Calculations on cubic Pt (space group Fm-3m) (in tension along [111], other stresses relaxed) with r²SCAN (remark: a lower, probably false magnetic state was set aside; past the first instability in r2SCAN) yield a d(Pt–Pt) (most elongated Pt–Pt bond, tensile strain ε = 20%) of 3.135 Å, a d(Pt–Pt) (most elongated Pt–Pt bond, tensile strain ε = 22.5%) of 3.182 Å, a d(Pt–Pt) (most elongated Pt–Pt bond, tensile strain ε = 25%) of 3.231 Å, a d(Pt–Pt) (most elongated Pt–Pt bond, tensile strain ε = 27.5%) of 3.279 Å and a d(Pt–Pt) (most elongated Pt–Pt bond, tensile strain ε = 30%) of 3.328 Å.